Computed values

| formula | space group | case | functional | remark | result |
|---|---|---|---|---|---|
| VNbCN | No. 187 | - | PET-MAD-S 1.6 (machine-learned potential) | - | heat of formation -0.81 eV/atom |
| Fe5Ni3 | No. 65 | (100) in-plane biaxial strain of -1.2% | DFT-LDA | - | longest Fe bond length in the first coordination shell 2.463 angstrom; strain along the (100) plane normal 0.658 % |
| HfSnO4 | No. 88 | pressure: 8 GPa | HSE06@PBE | - | computed energy band gap 5.12 eV |
| GeSb2SeTe3 | - | sheet | GGA-PBE | doubtful | electron affinity 4.91 eV |
| In2AlN3 | Imm2 | -2.4% uniaxial strain along [001] | SevenNet-l3i5+D3(BJ) (machine-learned potential) | - | lowest zone-center optical phonon frequency (negative if imaginary) 110.0 cm^-1 |
| LuLa4Sc3Si4 | No. 12 | - | WC | - | electronic density of states near the Fermi level (within about 0.4 eV) 1.095 states/eV per atom |
| TiNbN2 | No. 141 | - | MACE-MPA-0 (machine-learned potential) | - | energy relative to the Pmm2 phase -109.0 meV/atom |
| TaTe2 | - | sheet | GGA-PBEsol | - | lowest zone-center optical phonon frequency (negative if imaginary) 108.7 cm^-1 |
| Hf3SiO8 | No. 71 | atomic ordering with Imm2 symmetry | r²SCAN | - | average volume per atom 11.2 Å³ per atom |
| WMo3Se8 | P-6m2 | +1.5% biaxial strain in the (0001) plane, other dimensions held | rev-vdW-DF2 | - | strain-induced change in total energy 5.838 meV/atom; mean in-plane stress σ_∥ (positive = tensile) 3.109 GPa |
| Re3Te2Se2Br | - | sheet, +0.5% biaxial strain in its plane | GGA-PBE | - | electron affinity 5.00 eV |
| BaCaTi2O6 | P4/mmm | -0.5% uniaxial strain along [110] | r²SCAN | - | strain-induced change in total energy 0.343 meV/atom; uniaxial stress σ (positive in tension) -1.500 GPa |